formula  symmetry  case  functional  result
Ge3Sn3N8  Pm  -  PBEsol+D3  calculated bandgap energy 0.48 eV
face-centered cubic gold(001) slab  -  10.4 Å thick film  DFT (r2SCAN)  DOS within ~0.2 eV of EF 0.282 states/eV per atom
La3Sc  Imm2  Hf_Sc, with 11.1% hafnium  DFT (r2SCAN)  per-atom volume change ΔV/V0 -0.731 %
TaVMo8Ge3Si3  C2  -  DFT (r2SCAN)  formation enthalpy -0.30 eV per atom